[BEEF-vdW] RbCN (space group R3m, #160): volume = 24 Å3/atom
[r2SCAN meta-GGA] tin disulfide (SnS2), freestanding sheet, -2.4% biaxial strain in its plane: VBM depth below vacuum = 6.9 eV